Simulation summary

* CuSn2S4 in #227: DFT-r2SCAN highest S NQR frequency 1.35 MHz
* Li3Mn4PaO12 in #204: r2SCAN+U highest O NQR frequency 1.55 MHz
* cubic Sr2CrSbO6: r2SCAN+U highest O NQR frequency 1.84 MHz
* Fr2DyAgCl6 in #225: r2SCAN+rVV10 highest Cl NQR frequency 5.65 MHz
* Ra2GdUO6 in Fm-3m: r2SCAN+U highest O NQR frequency 0.266 MHz
* LiLaZn2Ge2 in #164: DFT-r2SCAN highest Ge NQR frequency 1.14 MHz
* Fr2NaLaBr6 in #225: r2SCAN+rVV10 highest Br NQR frequency 15.8 MHz
* Fr2LiGdI6 in #225: r2SCAN+rVV10 highest I NQR frequency 74.7 MHz
* Ba2NiPaO6 in #225: r2SCAN+U highest O NQR frequency 0.924 MHz
* Ba2PtAuZn6 in #225: DFT-r2SCAN highest Zn NQR frequency 12.3 MHz
* Cs2AgSbCl6 double perovskite in Fm-3m: r2SCAN+rVV10 highest Cl NQR frequency 12.9 MHz
* Fr2LiCmBr6 in #225: r2SCAN+rVV10 highest Br NQR frequency 34.3 MHz